Calculated properties

compound & space group & theory & result \\
\hline
Sc4SnN3 & P63/mmc & Ziman's formula (on r2SCAN's electron-phonon coupling, with PBEsol's spin-orbit correction) & phonon-limited TCR at room temperature 0.429 % per K \\
Pt2ScSi & #63 & DFT (r2SCAN) & mean atomic volume 15.9 Å³ per atom \\